{"formula": "chromium manganese iron arsenide (CrMnFe4As2)", "sg": "P4/nmm", "xc": "r²SCAN", "enthalpy of formation [eV atom⁻¹]": -0.16}
{"formula": "Th2(CN2)N2", "sg": "P-1", "xc": "HSE", "computed band-gap energy [eV]": 3.16}
{"formula": "sodium gold fluoride (Na5AuF4)", "sg": "R-3m", "xc": "r2SCAN+rVV10", "volume per atom [Å³/atom]": 13.5}
{"formula": "PdSiBr7", "sg": "P-1", "xc": "r2SCAN+rVV10", "ρ [g/cm3]": 4.05, "ΔE vs. competing phases [meV/atom]": 29, "cohesion energy [eV atom⁻¹]": 2.80}
{"formula": "copper magnesium oxide (Cu2MgO4)", "sg": "R-3m", "xc": "r2SCAN+rVV10", "largest site-resolved magnetic moment [μ_B]": 0.93, "volume magnetization μ0M [T]": 0.00, "E(lowest non-FM order) − E(FM) [meV per magnetic atom]": -16}
{"formula": "NiFeOF3", "sg": "P-1", "xc": "r2SCAN+rVV10", "enthalpy of formation [eV atom⁻¹]": -2.16}
{"formula": "iron fluoride (FeF2)", "sg": "C2/m", "xc": "r2SCAN+U+rVV10", "ρ [g/cm3]": 4.24, "ΔE vs. competing phases [meV/atom]": 42, "lab value": "FeF2 (rutile, P42/mnm): density 4.28 g/cm³"}
{"formula": "potassium lead chloride (KPb2Cl5)", "sg": "Cmmm", "xc": "r2SCAN+rVV10", "enthalpy of formation [eV atom⁻¹]": -1.56}
{"formula": "silver cobalt fluoride (AgCoF3)", "sg": "Pm-3m", "xc": "r2SCANh", "Eg (r2SCANh) [eV]": 1.34}
{"formula": "Cs2SiSe3", "sg": "C2/m", "xc": "r²SCAN", "enthalpy of formation [eV atom⁻¹]": -1.19}
{"formula": "VO(OH)2", "sg": "C2/c", "xc": "r2SCAN+U", "remark": "the magnetic order is undecided", "magnetic moment [μ_B/atom]": 0.17}
{"formula": "La-Mg-Ag compound LaMgAg", "sg": "P-62m", "xc": "r²SCAN", "volume per atom [Å³/atom]": 26.3}